Calculated properties

[WC] V3Mo2 in R-3m, -2.25% uniaxial strain along [0001], other dimensions held: DOS within ~0.2 eV of EF = 0.881 states/eV per atom
[HISS] indium(III) arsenide (InAs) in P4/nmm (remark: doubtful): DOS within ~0.2 eV of EF = 0.172 states/eV per atom, Fermi-surface average of vF = 4.752 10⁵ m/s
[DFT (r2SCAN)] BaPt4Cd in F-43m, on the lattice of BaPt4In: DOS within ~0.2 eV of EF = 0.707 states/eV per atom
[DFT (PBEsol)] Ba4AuZn in P4/mmm, keeping the Ba4CuZn lattice: DOS within ~0.2 eV of EF = 1.069 states/eV per atom
[hybrid DFT (HSE06)] Zr2SnC MAX phase in P63/mmc: DOS within ~0.2 eV of EF = 0.309 states/eV per atom
[r2SCAN+rVV10] IrCu2Al in F-43m: DOS within ~0.2 eV of EF = 0.338 states/eV per atom, Fermi-surface average of vF = 7.532 10⁵ m/s
[DFT (r2SCAN)] Y2LuAlO in P4/mmm, pressure: 15 GPa: DOS within ~0.2 eV of EF = 0.479 states/eV per atom
[r2SCAN-L] HfTi2AlC4 in Pmmm, keeping the HfZr2AlC4 lattice: DOS within ~0.2 eV of EF = 0.396 states/eV per atom
[DFT (PBEsol)] LaNiCuSi in P6_3mc: DOS within ~0.2 eV of EF = 0.655 states/eV per atom, G_VRH = 37.27 GPa, polycrystalline Young's modulus (Hill) = 99.78 GPa, elastic constant C11 = 193.8 GPa, elastic constant C12 = 84.54 GPa, elastic constant C13 = 63.63 GPa
[OFR2] YTe in P4/nmm, on the lattice of ScTe: DOS within ~0.2 eV of EF = 0.460 states/eV per atom, Fermi-surface average of vF = 5.591 10⁵ m/s
[DFT (r2SCAN)] InB3N2Sb2 in P-4m2: DOS within ~0.2 eV of EF = 0.144 states/eV per atom
[DFT (PBEsol)] PbGe7 in I-42m: DOS within ~0.2 eV of EF = 0.051 states/eV per atom, G_VRH = 37.27 GPa, polycrystalline Young's modulus (Hill) = 92.27 GPa, elastic constant C11 = 95.00 GPa, elastic constant C12 = 40.47 GPa, elastic constant C13 = 40.72 GPa
[DFT (r2SCAN)] Ru2CuAl in Fm-3m: DOS within ~0.2 eV of EF = 1.159 states/eV per atom, Fermi-surface average of vF = 3.704 10⁵ m/s, free-carrier plasma energy averaged over all directions = 6.711 eV, orientation-averaged ρλ product = 5.271 10⁻¹⁶ Ω m²
[rev-vdW-DF2] Ni3C in R-3c, +2% biaxial strain in the (10-10) plane: DOS within ~0.2 eV of EF = 0.660 states/eV per atom, strain-induced change in total energy = 5.715 meV/atom, average in-plane normal stress (+ tensile, − compressive) = 4.797 GPa
[hybrid DFT (HSE06)] MnFeZn4 in P4/mmm, uniaxially strained by -0.8% along [100]: DOS within ~0.2 eV of EF = 0.262 states/eV per atom, spin polarisation near the Fermi level = -22.22 %, highest spin moment of any atom = 4.213 μ_B
[SOGGA] Ti4SeS in P-6m2, keeping the Hf4SeS lattice (remark: doubtful: the average over energy may be far from the value at the Fermi level itself, and can even change the other way): DOS within ~0.2 eV of EF = 0.923 states/eV per atom
[MGGAC] Sb3Ga2As5 in R3m: DOS within ~0.2 eV of EF = 0.179 states/eV per atom
[DFT (r2SCAN)] TaVGe in P4/nmm: DOS within ~0.2 eV of EF = 0.559 states/eV per atom, free-carrier plasma energy averaged over all directions = 4.024 eV, in-plane Drude plasma frequency = 4.070 eV, free-carrier plasma energy in the c direction = 3.931 eV, orientation-averaged ρλ product = 13.59 10⁻¹⁶ Ω m², basal-plane ρλ = 13.33 10⁻¹⁶ Ω m²
[DFT (r2SCAN)] MgCuTe2 in Amm2: DOS within ~0.2 eV of EF = 0.414 states/eV per atom, Fermi-surface average of vF = 5.298 10⁵ m/s, free-carrier plasma energy averaged over all directions = 3.840 eV, orientation-averaged ρλ product = 20.94 10⁻¹⁶ Ω m²
[r2SCAN+rVV10] SrCaIr2Fe2Ge4 in C222: DOS within ~0.2 eV of EF = 0.550 states/eV per atom, spin polarisation near the Fermi level = -8.36 %, highest spin moment of any atom = 2.787 μ_B
[DFT (r2SCAN)] Al2LaPtGa in I4mm: DOS within ~0.2 eV of EF = 0.461 states/eV per atom, free-carrier plasma energy averaged over all directions = 4.373 eV, in-plane Drude plasma frequency = 4.709 eV, free-carrier plasma energy in the c direction = 3.609 eV, orientation-averaged ρλ product = 15.29 10⁻¹⁶ Ω m², basal-plane ρλ = 13.36 10⁻¹⁶ Ω m²
[r2SCAN+SOC] V5Ru in Cmmm: DOS within ~0.2 eV of EF = 0.961 states/eV per atom
[optB88-vdW] CrCu5 in Cmmm (remark: not the ground state): DOS within ~0.2 eV of EF = 0.466 states/eV per atom, spin polarisation near the Fermi level = -0.62 %, highest spin moment of any atom = 3.270 μ_B
[rVV10] ZrPb2S3Se3 in P3m1: DOS within ~0.2 eV of EF = 0.456 states/eV per atom